DFT results

IrO2 in Pa-3 was studied in vdW-DF-cx, where its density of states within about 0.4 eV of the Fermi energy equals 0.620 states/eV per atom.
IrY4Te3 in Cmmm was studied in r2SCAN+SOC, where its density of states within about 0.4 eV of the Fermi energy equals 0.572 states/eV per atom.
A neutral Bi self-interstitial in BiSnCuCo in P3m1 (supercell of 36 atoms) was studied in DFT-r2SCAN, where its density of states within about 0.4 eV of the Fermi energy equals 0.557 states/eV per atom.
Substitutional Na on the In site (6-fold site) in In3S4 in I4_1/amd (1 out of 12) was studied in DFT-PBEsol, where its density of states within about 0.4 eV of the Fermi energy equals 0.202 states/eV per atom.